Computed values

[GGA-PBEsol] WRuO4 (Cmmm), (010) surface, 6.8 Å film: surface energy = 1.24 J/m2
[r²SCAN] YAl4N5 (C2/m), (100) surface, 8.7 Å film: surface energy = 2.60 J/m2
[LDA] CdZn₂S₂Se (I4̄m2), (100) face, slab thickness = 9.9 Å (remark: doubtful: it includes the strain energy of another functional's geometry): surface energy = 0.56 J/m2
[PBE+D3(BJ)] wurtzite CdSe (P63mc), (11-20) surface, 4.3 Å film: surface energy = 0.41 J/m2
[GGA-PBEsol] HfZrO4 (Pmmn), (010) surface, 7.1 Å film: surface energy = 1.14 J/m2
[r²SCAN] TiPtNiAl3 (Amm2), (010) surface, 3.9 Å film (remark: doubtful: it includes the strain energy of another functional's geometry): surface energy = 1.78 J/m2
[GGA-PBE] delafossite CuRhO₂, (101̄0) face, slab thickness = 3.6 Å: surface energy = 0.99 J/m2
[PET-OMat-S (machine-learned potential)] Zn5SeTe4 (Imm2), (100) surface, 6.4 Å film: surface energy = 0.25 J/m2
[r²SCAN+D4] rock-salt rubidium bromide, (110) face, slab thickness = 12.4 Å (remark: doubtful: it includes the strain energy of another functional's geometry): surface energy = 0.25 J/m2
[Stillinger-Weber (force field)] CdZn3S4 (P3m1), (11-20) surface, 9.8 Å film: surface energy = 1.08 J/m2
[LDA] Pb₅S₃Te₂ (R3̄m), (112̄0) face, slab thickness = 4.3 Å (remark: doubtful: it includes the strain energy of another functional's geometry): surface energy = 0.33 J/m2
[RPBE] BAlN2 (Pmn21), (010) surface, 15.1 Å film (remark: doubtful: it includes the strain energy of another functional's geometry): surface energy = 5.06 J/m2
[r²SCAN] Th3Si2 (P4/mbm), (101) surface, 3.6 Å film: surface energy = 1.61 J/m2
[GGA-PBE] MnPtSb (F-43m), (110) surface, 4.4 Å film: surface energy = 0.98 J/m2
[PET-MAD-S 1.6 (machine-learned potential)] fluorite-type PtGa₂, (110) face, slab thickness = 4.2 Å: surface energy = 1.12 J/m2
[PET-MAD-S 1.6 (machine-learned potential)] KHg2 (Imma), (110) surface, 6.5 Å film: surface energy = 0.33 J/m2
[GGA-PBEsol] Ag₂CuAl (Cm), (010) face, slab thickness = 7.4 Å: surface energy = 1.42 J/m2
[GGA-PBE] AgCuPdSn (Pmn21), (100) surface, 6.8 Å film (remark: doubtful: it includes the strain energy of another functional's geometry): surface energy = 0.72 J/m2
[GGA-PBEsol] ScAlN2 (P3m1), (11-20) surface, 8.3 Å film: surface energy = 1.56 J/m2
[GGA-PBEsol] PtAg₃ (Pm3̄m), (111) face, slab thickness = 6.9 Å: surface energy = 1.20 J/m2
[WC] TiVSi₄ (F222), (110) face, slab thickness = 8.1 Å (remark: doubtful: it includes the strain energy of another functional's geometry): surface energy = 2.68 J/m2
[GGA-PBE] CuSn₄ (Ccce), (110) face, slab thickness = 8.5 Å: surface energy = 0.40 J/m2
[WC] magnesium tin nitride (P6̄m2), (112̄0) face, slab thickness = 7.5 Å: surface energy = 1.14 J/m2
[GGA-PBE] SrLi₄CTe (R3m), (112̄0) face, slab thickness = 4.3 Å (remark: doubtful: the cells may differ in a second way, such as a distortion that only some of them made, so their differences needn't come from the stated change): surface energy = 0.27 J/m2